Calculated properties

Formula, Symmetry, System, measured, Method, Remark, Result
ordered Mg0.8Zn0.2Se, No. 160, "(11-20) surface, 4.1-Å-thick slab", -, N12-SX, -, ionization energy 6.60 eV
Bi2AuY, No. 123, "Y_Bi (q = 0) defect, 32-atom host supercell", -, r2SCAN meta-GGA, -, density of states within about 0.4 eV of the Fermi level 0.408 states/eV per atom
In3As2Sb, P-3m1, "neutral Sb-on-As antisite, 24-atom cell", -, MS-PBEl, -, density of states within about 0.4 eV of the Fermi level 0.470 states/eV per atom
HfSr2Te4, No. 55, -, -, DFT-LDA, -, mean electron mass 0.39 m_e
AlAg6, No. 148, "(0001) surface, 11.6-Å-thick slab", -, GGA-PBEsol, -, work function 4.70 eV
Nb5Sn, Cmmm, -, -, MACE-MPA-0 (machine-learned potential), -, volume 18.7 Å³/atom
chalcopyrite ZnGeP2, I-42d, "Nb substituting for Zn, 1 in 8", -, r2SCAN meta-GGA, -, lattice constant a 5.476 Å; lattice constant c 10.75 Å; mean distance from the doped site to its 4 nearest neighbours 2.404 Å; change in volume per atom 1.385 %
NbHfAlO6, No. 102, -, -, r2SCAN meta-GGA, -, energy of formation -3.27 eV/atom
Cs4Cu3NiAs4, P1, -, -, PET-OMat-S (machine-learned potential), -, energy of formation -0.29 eV/atom
tetragonal NbKO3, -, "Hf_Nb defect, 1/6 substitution", -, vdW-DF, "doubtful: the moment doesn't fit the electron count, so bands are partly filled on this k-mesh", net spin moment of the cell 0.520 μB; largest spin moment on one atom 0.048 μB
γ′-Ni3Al, Pm-3m, "Fe substituting for Ni, 1 in 24", -, r2SCAN meta-GGA, -, density of states within about 0.4 eV of the Fermi level 0.573 states/eV per atom; spin polarisation near the Fermi level -49.99 %; net spin moment of the cell 9.598 μB; largest spin moment on one atom 2.991 μB
NbRu2Pt, P4/mmm, "Mo substituting for Nb, 1 in 8", -, r2SCAN+rVV10, -, density of states within about 0.4 eV of the Fermi level 0.691 states/eV per atom
Sn2Al3ZnCa3, No. 189, -, -, HSE06 hybrid DFT, -, density of states within about 0.2 eV of the Fermi level 0.304 states/eV per atom
KTlCdSnTe4, I222, "(010) surface, 4.2 Å film", -, GGA-PBEsol, -, surface energy 0.22 J/m2
CuInSn, R-3m, -, -, r2SCAN meta-GGA, -, energy of formation -0.01 eV/atom
NbHfVC3, No. 156, "(11-20) surface, 4.7-Å-thick slab", -, HSE12s, -, calculated band gap 0.00 eV
PtLaI, No. 164, -, -, vdW-DF-cx, -, volume 32.2 Å³/atom
CuRh2Mo, No. 139, "(1 0 0) surface, 5.8-Å-thick slab", -, r2SCAN meta-GGA, -, surface energy 2.72 J/m2
ZrS2Br2, -, "neutral Zr vacancy in a sheet, 30-atom cell", -, r2SCAN meta-GGA, -, electron affinity 6.19 eV
NbMoVS6, No. 8, -, -, optB88-vdW, doubtful: it includes the strain energy of another functional's geometry, energy of formation -1.11 eV/atom
FeTaGe, No. 186, "Nb_Ta defect, 1/12 substitution", -, r2SCAN+rVV10, doubtful: it includes the strain energy of another functional's geometry, substitution energy -0.22 eV
Y2PtTe, R3m, "(11-20) surface, 12.4 Å film", -, r2SCAN+SOC, doubtful: it includes the strain energy of another functional's geometry, surface energy 1.06 J/m2
Rh3Ti2, No. 139, "(0 0 1) surface, 14.9-Å-thick slab", -, rev-vdW-DF2, -, density of states within about 0.2 eV of the Fermi level 0.653 states/eV per atom
Ca3HfTi2Ir3Ga3, Imm2, -, -, HSE06 hybrid DFT, -, transverse speed of sound in a polycrystal 2.371 km/s; elastic Debye temperature 308.0 K
Nb5S2, No. 139, -, -, HSE06 hybrid DFT, doubtful: it includes the strain energy of another functional's geometry, energy of formation -0.66 eV/atom
GaMnGe, No. 129, "Zn_Mn defect, 1/8 substitution", -, GGA-PBEsol, -, density of states within about 0.4 eV of the Fermi level 0.544 states/eV per atom; spin polarisation near the Fermi level -26.47 %; net spin moment of the cell 10.68 μB; largest spin moment on one atom 2.129 μB
Sn3ZnMgO8, No. 8, "Sn_i (q = 0) defect, 26-site supercell, all Δμ = 0 relative to the elemental phases", -, r2SCAN+rVV10, doubtful: it includes the strain energy of another functional's geometry, defect formation energy 3.75 eV
NiCo3Mn4, No. 123, "(1 1 0) surface, 6.0-Å-thick slab", -, MEAM (force field), -, surface energy 1.65 J/m2
L12 NbRu3, Pm-3m, "V substituting for Nb, 1 in 8", -, r2SCAN meta-GGA, -, substitution energy 0.28 eV
AlGa5N5As, No. 156, "Zn_Ga defect (site 1 of 5), 1/20 substitution", -, DFT-LDA, doubtful: it includes the strain energy of another functional's geometry, substitution energy 0.30 eV
Zn2SeTe, Cm, -, "ZnSe0.5Te0.5 (alloy, F-43m): band gap = 2.3 eV", GGA-PBEsol, -, calculated widest gap near the Fermi level 1.003 eV; calculated gap between filled and empty levels 1.003 eV
AlTi3, No. 194, "Sr_Ti defect, 1/18 substitution", -, SevenNet-l3i5 (machine-learned potential), -, substitution energy 2.76 eV